Computed values

Compound; System; Method; Ionization energy [eV]
MoS3 (molybdenum(VI) sulfide); isolated sheet; LDA; 6.7
MnBiSbTe4; isolated sheet; GGA-PBE; 4.6